Calculated properties

Formula, Space group, Functional, Result
Ga₃Al₂As₃Sb₂, Cm, PET-MAD-S 1.6 (machine-learned potential), arithmetic mean of the Voigt and Reuss shear moduli 36.35 GPa; Young's modulus (Voigt–Reuss–Hill average) 90.65 GPa; Voigt-Reuss-Hill Poisson ratio ν_VRH 0.247; empirically predicted hardness H_V 5.489 GPa; longitudinal acoustic velocity (polycrystalline average) 4.735 km/s; polycrystalline transverse sound velocity 2.745 km/s
Fe10CoPd, C2/m, EAM (force field), arithmetic mean of the Voigt and Reuss shear moduli 76.05 GPa; Young's modulus (Voigt–Reuss–Hill average) 199.6 GPa; largest normal-mode wavenumber at the simulation cell's Brillouin-zone center 317.4 cm⁻¹; mixing energy relative to Fe₅Co and Fe₅Pd in the Cmmm structure 2.425 meV/atom; Voigt-Reuss-Hill Poisson ratio ν_VRH 0.312; longitudinal acoustic velocity (polycrystalline average) 5.746 km/s
Zn₂Sn₂P₃Sb, C2, PET-MAD-S 1.6 (machine-learned potential), arithmetic mean of the Voigt and Reuss shear moduli 34.36 GPa; Young's modulus (Voigt–Reuss–Hill average) 86.77 GPa; Voigt-Reuss-Hill Poisson ratio ν_VRH 0.263
Ba₂SrMg₂As₄ (barium strontium magnesium arsenide), C2/m, PET-OMat-S (machine-learned potential), arithmetic mean of the Voigt and Reuss shear moduli 23.63 GPa; Young's modulus (Voigt–Reuss–Hill average) 58.94 GPa; largest normal-mode wavenumber at the simulation cell's Brillouin-zone center 259.0 cm⁻¹; mixing energy relative to Ba₃Mg₂As₄ and Sr₃Mg₂As₄ in the C2/m structure -10.66 meV/atom; Voigt-Reuss-Hill Poisson ratio ν_VRH 0.247; longitudinal acoustic velocity (polycrystalline average) 3.952 km/s
Ir3Rh3Pt, R-3, MACE-MPA-0 (machine-learned potential), arithmetic mean of the Voigt and Reuss shear moduli 167.3 GPa; Young's modulus (Voigt–Reuss–Hill average) 430.6 GPa; elastic constant C11 576.6 GPa; elastic constant C12 225.7 GPa; elastic constant C13 205.8 GPa; elastic constant C33 603.2 GPa
HgZnSn₂Sb₄ (mercury zinc tin antimonide), I4̄, PBEsol, arithmetic mean of the Voigt and Reuss shear moduli 20.34 GPa; Young's modulus (Voigt–Reuss–Hill average) 53.10 GPa; elastic constant C11 63.51 GPa; elastic constant C12 36.49 GPa; elastic constant C13 36.31 GPa
Sr₄S₃ (strontium sulfide), R3̄m, PET-MAD-S 1.6 (machine-learned potential), arithmetic mean of the Voigt and Reuss shear moduli 22.37 GPa; Young's modulus (Voigt–Reuss–Hill average) 55.72 GPa; elastic constant C11 71.27 GPa; elastic constant C12 21.62 GPa; elastic constant C13 18.96 GPa; elastic constant C33 67.38 GPa
HfAuN, R-3m, PBEsol, arithmetic mean of the Voigt and Reuss shear moduli 48.35 GPa; Young's modulus (Voigt–Reuss–Hill average) 131.1 GPa; elastic constant C11 219.1 GPa; elastic constant C12 144.5 GPa; elastic constant C13 108.7 GPa; elastic constant C33 204.1 GPa
Y₂TaNb₃Ge₄ (yttrium tantalum niobium germanide), C222, PET-OMAD-S (machine-learned potential), arithmetic mean of the Voigt and Reuss shear moduli 35.15 GPa; Young's modulus (Voigt–Reuss–Hill average) 96.43 GPa; largest normal-mode wavenumber at the simulation cell's Brillouin-zone center 297.2 cm⁻¹; mixing energy relative to YTa₂Ge₂ and YNb₂Ge₂ in the I4/mmm structure -0.922 meV/atom; Voigt-Reuss-Hill Poisson ratio ν_VRH 0.372; longitudinal acoustic velocity (polycrystalline average) 4.615 km/s
Pd2Cu4Ag, Cm, EAM (force field), arithmetic mean of the Voigt and Reuss shear moduli 28.33 GPa; Young's modulus (Voigt–Reuss–Hill average) 79.46 GPa; largest normal-mode wavenumber at the simulation cell's Brillouin-zone center 211.3 cm⁻¹; mixing energy relative to Pd₂Ag₅ and Pd₂Cu₅ in the C2/m structure 19.81 meV/atom; Voigt-Reuss-Hill Poisson ratio ν_VRH 0.403; longitudinal acoustic velocity (polycrystalline average) 4.170 km/s
InGa₄P₃NSb, Cm, PET-OMat-S (machine-learned potential), arithmetic mean of the Voigt and Reuss shear moduli 39.24 GPa; Young's modulus (Voigt–Reuss–Hill average) 99.18 GPa; largest normal-mode wavenumber at the simulation cell's Brillouin-zone center 515.5 cm⁻¹; Voigt-Reuss-Hill Poisson ratio ν_VRH 0.264; empirically predicted hardness H_V 5.925 GPa; longitudinal acoustic velocity (polycrystalline average) 4.994 km/s
Cs₂IBr₃, Cm, PBEsol, arithmetic mean of the Voigt and Reuss shear moduli 2.93 GPa; Young's modulus (Voigt–Reuss–Hill average) 7.96 GPa; largest normal-mode wavenumber at the simulation cell's Brillouin-zone center 192.6 cm⁻¹; Voigt-Reuss-Hill Poisson ratio ν_VRH 0.359; longitudinal acoustic velocity (polycrystalline average) 1.894 km/s; polycrystalline transverse sound velocity 0.888 km/s
Mg₂Sn₂GeO₈, C2/m, MACE-MPA-0 (machine-learned potential), arithmetic mean of the Voigt and Reuss shear moduli 36.52 GPa; Young's modulus (Voigt–Reuss–Hill average) 96.90 GPa; Voigt-Reuss-Hill Poisson ratio ν_VRH 0.327; longitudinal acoustic velocity (polycrystalline average) 5.274 km/s; polycrystalline transverse sound velocity 2.675 km/s; elastic-constant Debye temperature T_D 388.0 K
PtCo₂Rh₃Al₆ intermetallic, Cmmm, PET-OMat-S (machine-learned potential), arithmetic mean of the Voigt and Reuss shear moduli 56.38 GPa; Young's modulus (Voigt–Reuss–Hill average) 153.2 GPa; largest normal-mode wavenumber at the simulation cell's Brillouin-zone center 374.0 cm⁻¹; mixing energy relative to PtCo₅Al₆ and PtRh₅Al₆ in the Cmmm structure 9.516 meV/atom; Voigt-Reuss-Hill Poisson ratio ν_VRH 0.359; longitudinal acoustic velocity (polycrystalline average) 5.564 km/s
Zr₄Co₃NiGe₄ (zirconium cobalt nickel germanide), I4̄2m, SevenNet-0 (machine-learned potential), arithmetic mean of the Voigt and Reuss shear moduli 38.06 GPa; Young's modulus (Voigt–Reuss–Hill average) 105.1 GPa; largest normal-mode wavenumber at the simulation cell's Brillouin-zone center 234.8 cm⁻¹; mixing energy relative to ZrCoGe and ZrNiGe in the P4/nmm structure 2.618 meV/atom; Voigt-Reuss-Hill Poisson ratio ν_VRH 0.381; longitudinal acoustic velocity (polycrystalline average) 5.044 km/s
Ba₃In₂As₃P, Cm, SevenNet-0 (machine-learned potential), arithmetic mean of the Voigt and Reuss shear moduli 9.21 GPa; Young's modulus (Voigt–Reuss–Hill average) 24.45 GPa; largest normal-mode wavenumber at the simulation cell's Brillouin-zone center 224.0 cm⁻¹; mixing energy relative to Ba₃In₂As₄ and Ba₃In₂P₄ in the C2/m structure 12.32 meV/atom; Voigt-Reuss-Hill Poisson ratio ν_VRH 0.328; longitudinal acoustic velocity (polycrystalline average) 2.628 km/s